Crystal, Symmetry, Case, Method, Surface energy [J/m2]
Ga₄NAs₂Sb, #121, "(100) slab, 13.8 Å film", PET-OMat-S+D3(BJ) (machine-learned potential), 1.1